When P2₁/m TiS₃ (001) on P2/c InNbO₄ (010) is calculated with r2SCAN+rVV10 with HSE06 band edges, the valence band discontinuity ΔEv (positive if higher in TiS₃) is 1.62 eV and the conduction band discontinuity ΔEc (positive if higher in TiS₃) is -2.16 eV.
We ran r2SCAN+rVV10 with HSE06 band edges on Fm3̄m LiBr (110) on Fd3̄m Si (110), lattice match 4 and found that its valence band discontinuity ΔEv (positive if higher in LiBr) is -3.20 eV and its conduction band discontinuity ΔEc (positive if higher in LiBr) is 1.82 eV.
We ran r2SCAN+rVV10 with HSE06 band edges on P2/c ScTaO₄ (010) on P6₃mc ZnO (101̄0) and found that its valence band discontinuity ΔEv (positive if higher in ScTaO₄) is -1.30 eV and its conduction band discontinuity ΔEc (positive if higher in ScTaO₄) is 1.97 eV.
When I4̄2d CuGaS₂ (101) on P2₁/m TiS₃ (101̄) is calculated with r2SCAN+rVV10 with HSE06 band edges, the valence band discontinuity ΔEv (positive if higher in CuGaS₂) is 0.0480 eV and the conduction band discontinuity ΔEc (positive if higher in CuGaS₂) is 1.15 eV.
We ran r2SCAN+rVV10 with HSE06 band edges on P4₂/mnm MgF₂ (101) on P2₁2₁2 As₂SO₆ (001) and found that its valence band discontinuity ΔEv (positive if higher in MgF₂) is -2.18 eV and its conduction band discontinuity ΔEc (positive if higher in MgF₂) is 1.73 eV.
When Pnnm OsAs₂ (010) on I4̄2d ZnCN₂ (110), lattice match 2 is calculated with r2SCAN+rVV10 with HSE06 band edges, the valence band discontinuity ΔEv (positive if higher in OsAs₂) is 0.999 eV and the conduction band discontinuity ΔEc (positive if higher in OsAs₂) is -2.67 eV.
When P3₁21 BaZnO₂ (011̄2) on F4̄3m ScNiSb (100) is calculated with r2SCAN+rVV10 with HSE06 band edges, the valence band discontinuity ΔEv (positive if higher in BaZnO₂) is -2.88 eV and the conduction band discontinuity ΔEc (positive if higher in BaZnO₂) is 0.738 eV.
When I4₁/a BaMoO₄ (001) on Fd3̄m Ge (100) is calculated with r2SCAN+rVV10 with HSE06 band edges, the valence band discontinuity ΔEv (positive if higher in BaMoO₄) is -4.82 eV and the conduction band discontinuity ΔEc (positive if higher in BaMoO₄) is 0.0342 eV.
When R3̄ YI₃ (0001) on P6₃/mmc MoTe₂ (0001) is calculated with r2SCAN+rVV10 with HSE06 band edges, the valence band discontinuity ΔEv (positive if higher in YI₃) is -1.56 eV and the conduction band discontinuity ΔEc (positive if higher in YI₃) is 0.611 eV.
We ran r2SCAN+rVV10 with HSE06 band edges on Pnma ScAlO3(100) on Fm-3m CaO(100) and found that its valence band discontinuity ΔEv (positive if higher in ScAlO₃) is -1.30 eV and its conduction band discontinuity ΔEc (positive if higher in ScAlO₃) is -0.0721 eV.
When I4/mmm Ca₂ZnN₂ (001) on Pm3̄m SrTiO₃ (100) is calculated with r2SCAN+rVV10 with HSE06 band edges, the valence band discontinuity ΔEv (positive if higher in Ca₂ZnN₂) is 1.94 eV and the conduction band discontinuity ΔEc (positive if higher in Ca₂ZnN₂) is 0.206 eV.
When Pm3̄m BaZrO₃ (100) on I4̄2d CdSnAs₂ (100), lattice match 2 is calculated with r2SCAN+rVV10 with HSE06 band edges, the valence band discontinuity ΔEv (positive if higher in BaZrO₃) is -2.47 eV and the conduction band discontinuity ΔEc (positive if higher in BaZrO₃) is 2.02 eV.